DFT results

rutile TiO2 with 2 Er for Ti and 1 O vacancy in 12 formula units, lowest arrangement found, stress-free, space group Pm, the ideal rutile cell's axes a ≤ b by r2SCAN+rVV10 (remark: not checked against measurements; the rutile cell can't hold a distortion that may lower it; functionals disagree on whether it's polar; its symmetry isn't settled; undoped rutile TiO2 comes out much too soft; includes local shifts around the defects) => mean polar displacement of Ti along a 0.042 Å, mean polar displacement of Ti along b 0.042 Å, mean polar displacement of Ti along c 0.020 Å
free-standing (-101) slab of monoclinic (P21/c) ZrO<sub>2</sub> with 8 cation layers, 1×2 surface cell, no adsorbates by one-shot HSE06 on r2SCAN+rVV10 orbitals and geometries (remark: not checked against measurements; the k-mesh can miss a band edge) => electron affinity (from the bulk band edge, mean of both faces) 2.09 eV
Co(0001) with Mg in a quarter of its top layer by r2SCAN+rVV10 (remark: the added element's arrangement is assumed) => work function 3.79 eV
amorphous InGaZnO4, O atom (bonded to 1 In, 1 Ga and 1 Zn; 3.72 Å from the defect) at interstitial H (charge -1; as H on metal; nearest metals Zn at 1.6 Å, Ga at 1.7 Å, Zn at 3.0 Å, Zn at 3.2 Å and Ga at 3.3 Å) by r2SCAN meta-GGA (remark: not checked against measurements; a learned potential made the glass; usually not the lowest form at this charge; without the cell's charged background, about 0.2 eV higher per unit of positive charge; with the core hole its sign may differ) => initial-state O 1s binding-energy shift (relative to its element's mean in the defect-free film) -0.17 eV, initial-state O 1s binding-energy shift (relative to the same atom without the defect) 0.01 eV
PH<sub>2</sub> on β-Mo<sub>2</sub>N(001) with both Mo and N atoms in the terminating layer by rev-vdW-DF2 (remark: this method missed its lab check; some starts fell apart, so it may be short-lived) => formation energy (against PH3(g) and H2(g)) -1.71 eV
wet-etch step in which aqueous OH⁻ breaks the Ge-Si bond of the SiGe cluster model GeH<sub>3</sub>-SiH<sub>3</sub>, adduct-free direct pathway, 1 M etchant, 3 added explicit waters by ωB97M-V/SMD//B3LYP-D4 (remark: this method missed its lab check) => electronic energy of the reactant complex relative to the separated reactants -17.9 kJ/mol, electronic energy of the first transition state relative to the separated reactants (Ge-O forms and Ge-Si breaks) 57.7 kJ/mol, electronic energy of the intermediate relative to the separated reactants (with the bond broken and a new group on the center) 44.8 kJ/mol, electronic energy of the second transition state relative to the separated reactants (H transfer) 70.1 kJ/mol, electronic energy of the product complex relative to the separated reactants -22.1 kJ/mol
proton bound to O at the head-to-tail 90° domain wall on (101) in tetragonal PbTiO3, charge state +1, defect at fractional coordinates (0.5, 0.5, 0) of the nonpolar parent cell, one defect per 89 Å² of domain wall by r2SCAN on r2SCAN+rVV10 geometries (remark: not checked against measurements; the periodic cell distorts the wall's potential step; uncorrected for its images' field, which can attract the wall) => binding energy to the wall (positive if they attract) 0.135 eV, size of its energy difference between the two domains 0.030 eV
the gas-phase dissociation YCl2(NCO) → YCl(NCO) + Cl by ωB97M-V//ωB97X-D3(BJ) (remark: not checked against measurements) => bond dissociation energy at 0 K 5.35 eV
gas-phase dissociation SnHEt → SnH + C2H5 by r2SCAN-D4//ωB97X-D3(BJ) (remark: not checked against measurements) => bond dissociation energy at 0 K 1.89 eV
interstitial O in amorphous In-Zn-O with an In/Zn atomic ratio of 1/5, per-site values, averaged by HSE06 (relaxed in HSE06) (remark: a learned potential made the glass; not checked against measurements, and a related check on crystals missed) => transition level below conduction band (0/-1) 0.32 eV, transition level below conduction band (-1/-2) 1.11 eV, transition level above valence band (0/-2) 1.33 eV, transition level above valence band (0/-1) 1.75 eV, transition level above valence band (-1/-2) 0.94 eV
gas-phase dissociative ionization e⁻ + AlMe2(NH2) → AlMe(NH2) + CH3⁺ + 2 e⁻ by ωB97M-V//ωB97X-D3(BJ) (remark: not checked against measurements) => thermochemical threshold energy at 0 K 13.43 eV
α-cristobalite SiO2(101) with 4.9 single silanols per nm², reaction O-Hf(MeCp)2(OMe)* → O-HfH(MeCp)2* + H2C=O (β-hydride elimination; following O-H* + Hf(MeCp)2Me(OMe) → O-Hf(MeCp)2(OMe)* + CH4; the grafted Hf is bonded to one O of the surface), 1.63 nm² cell by rev-vdW-DF2//r2SCAN+rVV10 (remark: not checked against measurements; a lower path may exist) => activation barrier 2.63 eV, reverse barrier (from the adsorbed products) 0.43 eV
RuAl in Pm-3m, (2 2 -1) surface, unreconstructed, vicinal to (110), second lowest-energy edge termination in PBEsol at midway chemical potentials, whose least coordinated atom is Ru with 7 neighbours, with 0.5 fewer Al atoms per period than the crystal and its terraces would have by GGA-PBEsol (remark: not checked against measurements) => work function 4.79 eV
elemental rhodium in Fm-3m, no. 225, Y substituting for Rh at the (111) coherent twin boundary by PBEsol on r2SCAN geometries (remark: not checked against measurements) => segregation energy (on the site nearest the fault plane, negative if bound) -0.058 eV, segregation energy (on the lowest site near the fault, negative if bound) -0.127 eV
native oxide of Co metal (wurtzite CoO(0001) model, 5.7 bridging OH groups per nm²), reaction OH* + BuSH → SBu* + H2O (BuSH = butanethiol), 1.40 nm² of surface per supercell by r2SCAN+rVV10 => length of the new Co-S bond in the product 2.37 Å
H<sub>2</sub>O<sub>2</sub>/H/Si<sub>0.5</sub>Ge<sub>0.5</sub>(100)-(2×1) with 1 ML H, i.e. one H per surface dimer atom, coverage 0.82 × 10¹⁴ cm⁻², molecular state by rev-vdW-DF2//r2SCAN+rVV10 (remark: not checked against measurements; one random arrangement of the alloy; at best metastable, as a reacted form is lower in r2SCAN+rVV10) => adsorption energy (negative if bound) -0.27 eV